DFT results

LaYCuSi$_3$ [No. 69] by DFT (r2SCAN) -> mean interband ε2 from 800 to 2500 nm 23
Sr$_2$TiO$_4$ (distrontium titanate) [No. 14] by DFT (r2SCAN) -> bulk modulus 85 GPa